Calculated properties

Ni8Cu3ZnGa2Ge5 (space group Amm2) by r²SCAN → shear modulus G 66 GPa, Young's modulus 174 GPa
ThOs2P2 (space group P3221) by r²SCAN+rVV10 → cell volume per atom 17.9 Å^3/atom
Nb5Ti2Rb2O10 (space group I4/mmm) by r²SCAN → net magnetization 0.00 μB per atom
Sr2GeN2 (space group P42/mbc) by the study of doping limits (r²SCAN, against HSE06's band edges) → E_CBM − E_pin for n-type doping -0.91 eV, Fermi-level limit for hole doping, measured upward from the top of the valence band -0.25 eV
ZnMg4O5 (space group C2/m) by r²SCAN → calculated band-gap energy 4.42 eV
SnCd30Se24S8 (space group P-43m), Ag interstitial by r²SCAN+rVV10 → excess volume of the cell with one added Ag atom over the pristine cell 19.1 Å^3, M_tot(host cell + one Ag atom) − M_tot(host cell) 0.93 μB
CdAg12Ca5Te12 (space group C2/m) by HSEsol → cell volume per atom 26.4 Å^3/atom
RuWV6 (space group P4/mmm) by r²SCAN → calculated band-gap energy 0.00 eV